KSSe<sub>3</sub>U (P2<sub>1</sub>/m); r2SCAN+rVV10; net spin moment 0.00 μ_B/atom